We ran PBE+D3(BJ) on a sheet of CuSnO2 (space group P4mm) (1 layer) and found that its work function is 5.04 eV.
We ran DFT-PBE on a fluorite-type Ga₂Au(110) slab (11.0 Å slab) and found that its work function is 4.42 eV.